Calculations on niobium iron antimonide half-Heusler with LAK yield a net magnetization of 0.00 Bohr magnetons per atom.

Calculations on BaCuB₂O₅ (space group C2) with r²SCANh yield a net magnetization of 0.11 Bohr magnetons per atom.

Calculations on RbOs₂O₆ (space group Fd3̄m) with r²SCAN0 (remark: in its own antiferromagnetic order) yield a net magnetization of 0.00 Bohr magnetons per atom.

In experiments on Gd (P63/mmc), the saturation moment per atom is 7.55 μB (bulk). Calculations on hcp gadolinium (space group P6₃/mmc) with PBE0 yield a net magnetization of 7.91 Bohr magnetons per atom.

Calculations on nickel orthotellurate (space group R3) with LAK (remark: in its own antiferromagnetic order) yield a net magnetization of 0.00 Bohr magnetons per atom.

Calculations on TlAgSe₂ (space group P3̄1m) with revPBE+D3 (remark: D3 may have made this false) yield a net magnetization of 0.00 Bohr magnetons per atom.

With HSE, we obtain for L12 ScRh₃ a net magnetization of 0.00 Bohr magnetons per atom.

Calculations on orthorhombic gadolinium scandate with r²SCANh (remark: in its own antiferromagnetic order) yield a net magnetization of 0.00 Bohr magnetons per atom.